## rhombohedral BaClNSr [R3m, rhombohedral], potassium replacing strontium (KSr), sublattice concentration 1/7
DFT (PBEsol) results
net spin moment of the cell: 1 μB
largest spin moment on one atom: 0.204 μB

## monoclinic Al3Ga5N7P [Cm, monoclinic], manganese replacing aluminum (MnAl) (site 2 of 3), sublattice concentration 1/6
DFT (r2SCAN) results
remark: doubtful: the moment doesn't fit the electron count, so bands are partly filled on this k-mesh
net spin moment of the cell: 4.406 μB
largest spin moment on one atom: 3.968 μB

## thortveitite-type Ge2In2O7, silver replacing germanium (AgGe), sublattice concentration 1/6
DFT (r2SCAN) results
net spin moment of the cell: 1 μB
largest spin moment on one atom: 0.478 μB

## monoclinic Cd3Mg3S5Se [Pm, monoclinic], neutral vacancy on the magnesium sublattice (VMg) (site 1 of 3), simulation box of 24 atoms
r2SCAN50 results
remark: doubtful
net spin moment of the cell: 2 μB